Crystal & System & Theory & Remark & Result \\
\hline
Si(100)-(2×1):H with one H per dimer atom & reaction Mo(MeCp)(CO)2(NO) → Mo(CO)2(NO)* + MeCp* (opening one of the surface's Si-Si bonds; Mo(MeCp)(CO)2(NO) = dicarbonyl(methylcyclopentadienyl)(nitrosyl)molybdenum), 1.18 nm² periodic slab model & r2SCAN+rVV10 & - & Mo–Si bond length of the newly formed bond in the product 2.53 Å; C–Si bond length of the newly formed bond in the product 1.92 Å \\
hydrogen-terminated 4H-SiC(0001) surface with one H bonded to each topmost Si & reaction Si-H* + MoO2Cl2 → Si-MoO2Cl* + HCl, 0.98 nm² periodic slab model & r2SCAN+rVV10 & on the hexagonally stacked one of this polytype's two terraces & Mo–Si bond length of the newly formed bond in the product 2.69 Å \\